{"compound": "Hf4In2C3Bi2", "space_group": "P-3m1", "method": "r2SCAN+rVV10", "weighted surface energy γ̄ (Wulff shape) [J/m2]": 0.55, "surface area fraction of the dominant form on the equilibrium crystal shape [%]": 70, "Wulff shape flatness": 4.66, "elongation ratio of the Wulff shape": 1, "sphericity of the equilibrium crystal shape": 0.61, "formation energy of a 5 nm nanoparticle [eV atom⁻¹]": -0.562}
{"compound": "ZrMnGe", "space_group": "I4/mmm", "method": "r2SCAN", "total magnetic moment per atom [μ_B/atom]": 0.00}
{"compound": "Ni8PtGa18S36", "space_group": "C2/m", "method": "r2SCAN+rVV10", "ρ [g/cm^3]": 4.15, "energy relative to competing phases [meV/atom]": 24, "cohesive energy per atom [eV atom⁻¹]": 4.07}
{"compound": "TiSn4O10", "space_group": "P-1", "method": "r2SCAN", "modulus of rigidity [GPa]": 102, "modulus of elasticity in tension [GPa]": 264}
{"compound": "B6PoO12", "space_group": "R-3", "method": "HSE06", "calculated direct band gap [eV]": 3.17, "calculated SOC-corrected band gap [eV]": 2.98}
{"compound": "CoPd", "space_group": "P-3m1", "method": "r2SCAN", "formation energy [eV atom⁻¹]": 0.03}
{"compound": "NaIr4Si4", "space_group": "P4/mmm", "method": "r2SCAN", "total magnetic moment per atom [μ_B/atom]": 0.00}
{"compound": "NaAgMgSiO4", "space_group": "Pc", "method": "HSE06", "calculated direct band gap [eV]": 3.97}
{"compound": "Bi4Cu4O4S5(001) surface", "space_group": "P2/m", "method": "r2SCAN+rVV10", "surface formation energy [J/m2]": 0.37}
{"compound": "NaLaBiSb3O11", "space_group": "P23", "method": "HSE06", "calculated E_gap [eV]": 2.94}
{"compound": "Ni37MnO38", "space_group": "R-3", "system": "neutral nickel vacancy (VNi), Ni-rich", "method": "r2SCAN+U", "defect formation enthalpy ΔHf [eV]": 2.18}
{"compound": "SiN(120) surface", "space_group": "Pnnm", "method": "r2SCAN", "remark": "may be polar", "surface formation energy [J/m2]": 2.06}